First-principles data

formula; system; functional; remark; electronic energy of the exit-channel complex relative to the separated-reactant asymptote [kJ/mol]
aqueous cleavage of the Si-P bond of SiH2(OH)-PH2 (a cluster model of phosphorus-doped silicon) by OH⁻ with N(CH3)4⁺; 3 further explicit waters, etchant at 1 mol/L, its parts already together, associative path; ωB97M-V/SMD//B3LYP-D4; this method missed its lab check; -139.6
the aqueous cleavage of the Ga-O bond of [Ga(OH)3-OSi(OH)3]⁻ (a cluster model of a silicate of Ga) by HF2⁻; 3 further explicit waters, etchant at 1 mol/L, a path on which the metal first binds the new group; ωB97M-V/SMD//B3LYP-D4; "this method missed its lab check; continuum solvation is poor at so high a charge; includes the metal's uptake of water; the metal may hold too few waters; forms with a further bridge, which can be much lower, were left out"; -82.8
the aqueous cleavage of the Si-Si bond of Si(OH)3-Si(SiH3)(GeH3)2 (a cluster model of SiGe) by OH⁻; 3 further explicit waters, etchant at 1 mol/L, associative path; ωB97M-V/SMD//B3LYP-D4; this method missed its lab check; -178.3